| Crystal | Symmetry | System | Method | Remark | Electron affinity χ [eV] |
|---|---|---|---|---|---|
| tetragonal AlBAs<sub>2</sub> | P-4m2 | (100)-oriented surface, thickness t = 12.8 Å | r2SCAN meta-GGA | - | 4.62 |
| Cu2GeSe3 | Cmc21 | (100) surface, 17.5 Å film | MS-PBEl | - | 4.24 |
| rhombohedral YSiO | R-3m | (11-20)-oriented surface, thickness t = 7.5 Å | HSE06 hybrid DFT | - | 3.52 |
| monoclinic RuKO<sub>3</sub> | P2<sub>1</sub>/c | (010)-oriented surface, thickness t = 8.2 Å | BEEF-vdW | doubtful | 3.82 |
| rhombohedral Zr<sub>2</sub>HfS<sub>6</sub> | R-3 | 2D slab, number of layers: 1 | optB88-vdW | - | 5.47 |
| monoclinic Tl<sub>5</sub>Cl<sub>3</sub>Br<sub>2</sub> | C2/m | (010)-oriented surface, thickness t = 8.8 Å | DFT (PBEsol) | - | 2.70 |
| MgPb6S7 | C2/m | (100) surface, 12.9 Å film | HSE06 hybrid DFT | - | 2.98 |
| tetragonal VZnAgO<sub>4</sub> | I-4 | (100)-oriented surface, thickness t = 5.1 Å | HISS | - | 3.77 |
| CsYSnCl6 | P312 | (11-20) surface, 10.8 Å film | DFT-LDA | - | 3.00 |
| trigonal Mg<sub>2</sub>SrAs<sub>2</sub> | P-3m1 | (10-11)-oriented surface, thickness t = 10.1 Å | r2SCAN meta-GGA | - | 2.08 |
| hexagonal Li<sub>3</sub>As | P6<sub>3</sub>/mmc | (0001)-oriented surface, thickness t = 3.9 Å | rev-vdW-DF2 | - | 2.22 |
| Sr3SSe2 | P-3m1 | (11-20) surface, 10.8 Å film | vdW-DF3-opt1 | - | 2.56 |
| monoclinic ZrHfS<sub>3</sub>Se | C2/m | 2D slab, number of layers: 1 | MGGAC | doubtful | 5.39 |
| trigonal BeBaPH | P3m1 | (11-20)-oriented surface, thickness t = 13.9 Å | r2SCAN+D4 | - | 2.05 |
| Pb5S2I6 | C2/m | sheet, 1 layer | HSE06 hybrid DFT | - | 3.38 |
| orthorhombic PuI<sub>3</sub> | Cmcm | 2D slab, number of layers: 1 | HSE06+D3(BJ) | doubtful | 4.44 |